Calculated properties

Formula & Case & Theory & Remark & Lower bound on the orders of magnitude by which uptake is faster on Mo(110) than on Si3N4 at 550 °C & Upper bound of log_10(r_Mo(110)/r_Si3N4), r = uptake rate, at 550 °C \\
\hline
uncovered Mo(110) vs. NH2/NH-terminated amorphous Si3N4 (4.3 and 4.3 per nm² respectively) & initial uptake of MoCl5 after the inhibitor N,N-dimethylaniline (100 Pa; a layer with a one-molecule gap in each cell wherever it stays), precursor gas at 10 Pa & transition-state theory on rev-vdW-DF2//r²SCAN+rVV10 (no better than guessing on published processes) & this method missed its lab check on sticking probabilities; first steps on ideal surfaces, not a film's selectivity; one patch of a glass that a learned potential made; the limits are for a further step that takes 1 s or no time; the slab has a lower form; this approach missed its lab check on selectivity; uptake on Mo(110) may be too high; uptake on Si3N4 may be too high & 0.4 & 1.4 \\